DFT results

Crystal  System  Method  Remark  Core-level In 3d binding-energy shift (relative to its element's mean in the defect-free film) [eV]
amorphous In-Zn-O with In:Zn = 2:1  In atom (neighbours O at 2.05, 2.12, 2.15 and 2.22 Å; H at 1.89 Å; nearest metal In at 3.13 Å; 1.89 Å from the defect) at an O vacancy holding one H (charge +1; as H on metal; the missing O was bonded to 3 In and 1 Zn; nearest metals In at 2.0 Å, Zn at 2.2 Å, In at 2.2 Å, In at 2.7 Å and Zn at 3.3 Å)  LAK ΔSCF on r2SCAN geometries  not checked against measurements; a learned potential made the glass; without the cell's charged background, about 0.2 eV higher per unit of positive charge  0.10
amorphous InGaZnO_x (In/Ga/Zn molar ratio 2/1/2)  In atom (neighbours O at 2.04, 2.15, 2.30, 2.34 and 2.39 Å; H at 1.85 Å; nearest metal Zn at 3.03 Å; 1.85 Å from the defect) at an O vacancy holding two H (charge 0; as two H on metals; the missing O was bonded to 2 In and 1 Zn; nearest metals Zn at 2.0 Å, In at 2.1 Å, Zn at 2.9 Å, In at 3.1 Å and Zn at 3.4 Å)  LAK ΔSCF on r2SCAN geometries  not checked against measurements; a learned potential made the glass; includes a lasting rearrangement of the glass  -0.03